Computed values

When rhombohedral ordered Cs0.5K0.5InCl3 in R3 is calculated with MS0, the hole mass (harmonic mean over directions) is 1.119 m_e.
When tetragonal ordered Ba0.25Ca0.75HN in I4mm is calculated with PBEsol, the hole mass (harmonic mean over directions) is 0.982 m_e and the highest zone-centre vibration of the computed cell is 3425 cm⁻¹.
We ran HSE06 on Cs2Li2OIBr in I4mm (remark: doubtful) and found that its hole mass (harmonic mean over directions) is 2.207 m_e.
We ran PBEsol on trigonal CdKLiSe2 in P3m1 and found that its hole mass (harmonic mean over directions) is 0.462 m_e, its shear modulus (Hill average) is 17.14 GPa, its Young's modulus (Hill average) is 43.31 GPa, its elastic constant C11 is 57.78 GPa and its elastic constant C12 is 22.32 GPa.
We ran SCAN+rVV10 on orthorhombic AlGaNP in Pmc21 and found that its hole mass (harmonic mean over directions) is 0.475 m_e.
When cubic CsKTe in F-43m is calculated with PBEsol (remark: doubtful), the hole mass (harmonic mean over directions) is 1.961 m_e.
When Au3NbSeTe3 in R3m is calculated with PBEsol, the hole mass (harmonic mean over directions) is 0.268 m_e, the shear modulus (Hill average) is 18.47 GPa, the Young's modulus (Hill average) is 46.77 GPa, the elastic constant C11 is 56.35 GPa and the elastic constant C12 is 20.95 GPa.
We ran r2SCAN on monoclinic AlIn3O8Sn in Cm (remark: doubtful) and found that its hole mass (harmonic mean over directions) is 2.161 m_e.
We ran r2SCAN on Zn8SeTe7 in P3m1 and found that its hole mass (harmonic mean over directions) is 0.289 m_e.
When BaSr3Bi2O in Immm is calculated with HSE12+SOC, the hole mass (harmonic mean over directions) is 0.174 m_e, the shear modulus (Hill average) is 24.81 GPa, the Young's modulus (Hill average) is 61.44 GPa, the highest zone-centre vibration of the computed cell is 279.3 cm⁻¹, the Poisson's ratio (Hill average) is 0.238 and the longitudinal speed of sound in a polycrystal is 3.482 km/s.
We ran r2SCAN+rVV10 on monoclinic Br6CaPb2 in C2/m (remark: doubtful) and found that its hole mass (harmonic mean over directions) is 1.510 m_e.
We ran r2SCAN on rhombohedral AlCdPS in R3m and found that its hole mass (harmonic mean over directions) is 0.375 m_e.
When trigonal FInLi2O2 in P-3m1 is calculated with TASK (remark: doubtful), the hole mass (harmonic mean over directions) is 1.361 m_e.
When monoclinic Ca2Ge3O8 in C2/m is calculated with PBEsol (remark: doubtful), the hole mass (harmonic mean over directions) is 2.416 m_e.
We ran LDA on rhombohedral CdO3Sn in R3c and found that its hole mass (harmonic mean over directions) is 2.182 m_e.
When monoclinic MgO4W in P21/c is calculated with GAM (remark: doubtful), the hole mass (harmonic mean over directions) is 3.498 m_e.
When cubic K2PRb in Fm-3m is calculated with LDA (remark: doubtful), the hole mass (harmonic mean over directions) is 0.979 m_e.
We ran r2SCAN+D3(BJ) on SrZnNBr in R-3m (remark: doubtful) and found that its hole mass (harmonic mean over directions) is 4.460 m_e.
When CsNaPdO2 in C2/m is calculated with PBEsol (remark: doubtful), the hole mass (harmonic mean over directions) is 2.683 m_e.
We ran PBEsol on LiSb3O4Br2 in Amm2 and found that its hole mass (harmonic mean over directions) is 0.791 m_e, its shear modulus (Hill average) is 28.76 GPa, its Young's modulus (Hill average) is 72.88 GPa, its Poisson's ratio (Hill average) is 0.267 and its longitudinal speed of sound in a polycrystal is 3.959 km/s.
We ran PBEsol on orthorhombic GaLaOS2 in Pca21 and found that its hole mass (harmonic mean over directions) is 0.623 m_e.
When In3GaTeSe2S in Pm is calculated with r2SCAN, the hole mass (harmonic mean over directions) is 1.069 m_e, the highest zone-centre vibration of the computed cell is 322.7 cm⁻¹ and the energy of mixing from In3GaTeS3 and In3GaTeSe3 in the Pm structure is -0.772 meV/atom.
When tetragonal F5LiORb2Zr in I4mm is calculated with optPBE-vdW (remark: doubtful), the hole mass (harmonic mean over directions) is 2.911 m_e.
We ran rVV10 on LiSeO3F in C2/m (remark: doubtful) and found that its hole mass (harmonic mean over directions) is 5.596 m_e.
We ran r2SCAN on Na2AcLaSe4 in P2/m and found that its hole mass (harmonic mean over directions) is 1.313 m_e.
When orthorhombic AlGaS4Sr in I222 is calculated with mBJ (remark: doubtful), the hole mass (harmonic mean over directions) is 1.071 m_e.
We ran LDA on YScIn2N4 in P4mm (remark: doubtful) and found that its hole mass (harmonic mean over directions) is 0.740 m_e.
We ran LDA on tetragonal NbO4Y in I41/amd and found that its hole mass (harmonic mean over directions) is 1.497 m_e.
We ran r2SCAN on orthorhombic BrH2I3Tl2 in Fmm2 and found that its hole mass (harmonic mean over directions) is 0.497 m_e, its highest zone-centre vibration of the computed cell is 1253 cm⁻¹ and its energy of mixing from TlHBr2 and TlHI2 in the I4/mcm structure is 2.100 meV/atom.
When tetragonal ordered Mg0.2Cd0.8S in I-4m2 is calculated with BEEF-vdW, the hole mass (harmonic mean over directions) is 0.428 m_e, the shear modulus (Hill average) is 16.68 GPa, the Young's modulus (Hill average) is 45.14 GPa, the elastic constant C11 is 79.40 GPa and the elastic constant C12 is 29.72 GPa.
We ran AM05 on trigonal C6Si5Sn in P3m1 and found that its hole mass (harmonic mean over directions) is 0.589 m_e.
When trigonal HfO6SnTi in P312 is calculated with MS1, the hole mass (harmonic mean over directions) is 1.278 m_e and the energy of mixing from Ti2SnO6 and Hf2SnO6 in the P-31m structure is 8.803 meV/atom.